Calculated properties

When Au5As (gold arsenide) (No. 38) is calculated with r2SCAN, the shortest Au–As distance is 2.85 Å and the NN Au–Au separation is 2.87 Å.